formula  space group  theory  E_form [eV atom⁻¹]
C13H15Cl4N3O2Sn  P-1  r²SCAN+rVV10  -0.35
Rb2CsBr3  P-3m1  r²SCAN+rVV10  -1.99
Rh6IrAl  P4/mmm  r²SCAN  -0.27
Sr2NaSbBr8  P2/m  r²SCAN+rVV10  -1.67
AlCu2Cl6  P-1  r²SCAN+U+rVV10  -1.16
Al2Fe9La  P4/mbm  r²SCAN  -0.02
Zn6AuRhBa2  Fm-3m  r²SCAN  -0.34
Sc9S2  Cmc2_1  r²SCAN  -0.66
Sn2Cr3V3  R32  r²SCAN  0.00
IrRh5  C2/m  r²SCAN  -0.01
C18H15F3O2S2  P-1  r²SCAN+rVV10  -0.28
Sn3Ga8In3  Immm  r²SCAN  0.12